Calculated properties

| Formula | Space group | Functional | Result |
|---|---|---|---|
| Cl4GdK | #2 | r²SCAN+rVV10 | mean Bader charge on potassium atoms 0.87 e; mean Bader charge on gadolinium atoms 2.12 e; mean Bader charge on chlorine atoms -0.75 e |
| LiAg2VO4 | I-4 | r2SCAN meta-GGA | mean Bader charge on lithium atoms 0.90 e; mean Bader charge on silver atoms 0.67 e; mean Bader charge on vanadium atoms 2.23 e; mean Bader charge on oxygen atoms -1.12 e |